Calculated properties

At the r2SCAN+U fit to orders level, HeCoF3 in P4/mbm shows a magnon bandwidth from energy mapping of 105 meV, a Weiss temperature θ from a fit to spin-configuration energies of -889 K, a magnon velocity from energy mapping of 35.1 km/s and a molecular-field Néel point (fit to ordered spin states) of 809 K. At the DFT (r2SCAN) level, SrAu2S2 in I4_1/amd, tetragonal shows a r2SCAN electronic dielectric constant of 6.45. According to r2SCAN+rVV10, Sr2H3Br in P-3m1, trigonal has a net magnetization of 0.00 μB/atom. According to hybrid DFT (HSE06), LiFe3O5 in P1, triclinic has a calculated minimum vertical gap between the valence and conduction bands of 4.00 eV. At the DFT (r2SCAN) level, Mg2ZrC2 in P-3m1, trigonal shows a rigidity modulus of 109 GPa and a Young's modulus (Y) of 254 GPa. At the DFT (PBE) level, NbFeP in Pnma, orthorhombic shows a net magnetization of 0.00 μB/atom. According to r2SCAN+rVV10, ThZrCl8 in C2, monoclinic has a net magnetization of 0.00 μB/atom. At the r2SCAN+rVV10 level, Mn3Fe2Cl12 in R-3, rhombohedral shows a cell volume per atom of 21.1 Å^3/atom. At the DFT (r2SCAN) level, CdSO4 in Cmcm, orthorhombic shows a mass density of 4.73 g/cm3, a signed distance to the hull of all other phases (positive above) of 6 meV per atom and a cohesive energy of the solid of 4.09 eV/atom. As measured, CdSO4 (orthorhombic, Pmn21) has a density of 4.691 g/cm³. At the DFT (r2SCAN) level, Cs3FeO3 in P-62m shows a mass density of 4.70 g/cm3, a signed distance to the hull of all other phases (positive above) of 92 meV per atom and a cohesive energy of the solid of 3.64 eV/atom. At the DD-r2SCANH with spin-orbit coupling level, Ba2GeP4 in I-42d, tetragonal shows a calculated band gap E_g of 1.46 eV. At the DFT (r2SCAN) level, Ti2GaC MAX phase in P6_3/mmc, hexagonal shows a ΔH_f of -0.84 eV/atom.